DFT results

## H6K2O10SeTe in C2/c
r²SCAN results
elastic constant (C44): 19.1 GPa
elastic constant (C55): 20.5 GPa
elastic constant (C66): 6.2 GPa
elastic constant (C15): -3.2 GPa
elastic constant (C25): 6.9 GPa
elastic constant (C35): 4.2 GPa

## CuNTi2Zr in P4/mmm
r²SCAN results
mean interband ε2 from 800 to 2500 nm: 27

## FNPa in R-3m
r²SCAN results
electrons per atom (filled shells, F 2p): 5.4
band centre from the valence band top (filled shells, F 2p): -7.89 eV

## IrTi4W in P-3m1
r²SCAN results
elastic constant (C11): 271 GPa
elastic constant (C12): 146 GPa
elastic constant (C13): 141 GPa
elastic constant (C33): 229 GPa
elastic constant (C44): 77.6 GPa
elastic constant (C14): -2.6 GPa

## CuHo2O14S2Te2 in P-1
r2SCAN+U results
electrons per atom (filled shells, Te 5p): 1.9
band centre from the valence band top (filled shells, Te 5p): -3.97 eV
electrons per atom (filled shells, S 3p): 1.2
band centre from the valence band top (filled shells, S 3p): -6.56 eV
electrons per atom (filled shells, O 2p): 4.9
band centre from the valence band top (filled shells, O 2p): -2.91 eV

## Al2Ga7Zn2 in C2/m
r²SCAN results
electrons per atom (filled shells, Zn 3d): 9.9
band centre from the Fermi level (filled shells, Zn 3d): -7.97 eV
electrons per atom (filled shells, Ga 4s): 1.3
band centre from the Fermi level (filled shells, Ga 4s): -5.80 eV
electrons per atom (filled shells, Ga 4p): 2.1
band centre from the Fermi level (filled shells, Ga 4p): -4.05 eV

## Ce3Rh2Si2 in Pbcm
r²SCAN results
log moment slope with log volume: 1.92
hydrostatic bulk modulus: 80.4 GPa

## AlB2Ru5Zr2 in P4/mbm
r²SCAN results
elastic constant (C11): 400 GPa
elastic constant (C12): 181 GPa
elastic constant (C13): 143 GPa
elastic constant (C33): 438 GPa
elastic constant (C44): 119 GPa
elastic constant (C66): 137 GPa